{"compound": "6H-ZnS", "space_group": "P63mc", "system": "started as P63mc (form 1)", "method": "PBEsol", "calculated smallest direct gap [eV]": 2.110, "experiment": "band gap 3.84 eV (6H)"}
{"compound": "monoclinic ZrTi3O8", "space_group": "Cm", "system": "(100) in-plane biaxial strain of +2.4%", "method": "r2SCAN+D3(BJ)-ATM", "mean electron effective mass [electron masses]": 2.47}